Calculated properties

Crystal & Space group & System & Functional & Remark & Result \\
\hline
CdHg5S2Se4 & P1 & - & PET-OMAD-S (machine-learned potential) & - & atomic volume 27.5 Å^3/atom \\
Ni3Co3Si4 & Pmm2 & Pd incorporated on the Ni sublattice (next to 2 Co, 3 Ni and 6 Si), 1 of 12 replaced & DFT (r2SCAN) & - & energy of substitution 0.25 eV \\
RuCa2H6 & Fm-3m & Sc incorporated on the Ca sublattice, 1 of 8 replaced & DFT (r2SCAN) & - & unit-cell edge length a 7.114 angstrom; mean distance between the dopant and its 12 nearest neighbours 2.411 angstrom; atomic volume change ΔΩ/Ω0 -2.950 % \\
AlGaMgO4 & Imma & - & AK13 & - & one-third of the trace of the high-frequency dielectric tensor 2.949; orientationally averaged refractive index in the long-wavelength limit 1.717 \\
InAgCa2 & Fm-3m & neutral antisite In on the Ag sublattice, 32-atom cell, μi = μi(pure element) & DFT (r2SCAN) & - & energy of formation -0.66 eV \\
Sr3Mg2Au3Sn & Amm2 & (010) surface, 13.5 Å film & DFT (r2SCAN) & - & computed energy gap 0.00 eV \\
ScPbIO6 & P312 & neutral H interstitial, 27-atom cell, from the pure elements & LAK & doubtful: it includes the strain energy of another functional's geometry & energy of formation -0.10 eV \\
Rh2MgSi(110) surface & Fm-3m & d_slab = 8.4 Å & DFT (LDA) & doubtful: it includes the strain energy of another functional's geometry & γ_surf 1.73 J m-2 \\